Computed values

Crystal, Space group, System, Theory, Remark, Result
monoclinic HfO2, P21/c, "substitutional As on the O site, 3-fold Hf-coordinated O site, mean distance 2.08 Å, total magnetic moment 1 μB for q = 0 and 0 μB for q = -1", r2SCAN, "one charge is never the lowest (negative U); the host also self-traps holes; from an extrapolated curve; such barriers missed their lab check, and real ones can be far lower", classical barrier for hole capture at charge state -1 (configuration-coordinate diagram) 1.17 eV
beta-Si3N4, -, "substitutional As on the N site, 3-fold Si-coordinated N site, mean distance 1.74 Å, total magnetic moment 1 μB for q = -3 and 0 μB for q = -4", HISS, "it has rearranged away from the named sites; one charge is never the lowest (negative U); an unsure charge correction; such barriers missed their lab check, and real ones can be far lower", "classical barrier to electron trapping by the defect in charge state -3, from configuration-coordinate curves 0.00 eV; Marcus activation energy for electron capture by the defect in charge state -3 0.00 eV"
Ge-I, -, "vacancy–H complex (V_Ge–H_i), total magnetic moment 1 μB for q = -2 and 0 μB for q = -3", HSE06, "less sure for a partly filled level; from an extrapolated curve; such barriers missed their lab check, and real ones can be far lower", "classical barrier to electron trapping by the defect in charge state -2, from configuration-coordinate curves 0.07 eV"
wurtzite GaN, P63mc, "Pd on Ga's site, net spin 2 μB at charge -1 and 1 μB at charge -2", HSE06, "such barriers missed their lab check, and real ones can be far lower", "classical barrier to electron trapping by the defect in charge state -1, from configuration-coordinate curves 0.04 eV; Marcus activation energy for electron capture by the defect in charge state -1 0.04 eV"
4H-SiC, P63mc, "substitutional Ca on the Si site, at a cubic (k) Si lattice site, total spin moment 1 μB in the +1 charge state and 2 μB in the 0 charge state", HISS, "the spin is unsure; may be a broken-symmetry spin state; from an extrapolated curve; such barriers missed their lab check, and real ones can be far lower", classical barrier for hole capture at charge state 0 (configuration-coordinate diagram) 0.08 eV
diamond cubic Si, Fd-3m, "substitutional Ta impurity, total magnetic moment 1 μB for q = 0 and 2 μB for q = -1", r2SCAN, "from an extrapolated curve; such barriers missed their lab check, and real ones can be far lower", classical barrier for hole capture at charge state -1 (configuration-coordinate diagram) 2.18 eV
MgO, Fm-3m, "S on O's site, net spin 0 μB at charge +4 and 1 μB at charge +3", HSE06, "one charge is never the lowest (negative U); an unsure charge correction; the carrier changes its orbital on the way; one vibration describes it poorly; such barriers missed their lab check, and real ones can be far lower", classical barrier for hole capture at charge state +3 (configuration-coordinate diagram) 0.71 eV
rutile (TiO2), -, "substitutional Ag on the Ti site, spin-polarized, total moment 0 μB at charge state -1 and 1 μB at charge state -2, not the lowest-energy structure but a metastable one at charge state -2", r2SCAN, "the spin is unsure; a lower electronic state was found; depends on the cell's size; such barriers missed their lab check, and real ones can be far lower", "classical barrier to electron trapping by the defect in charge state -1, from configuration-coordinate curves 0.12 eV; Marcus activation energy for electron capture by the defect in charge state -1 0.16 eV"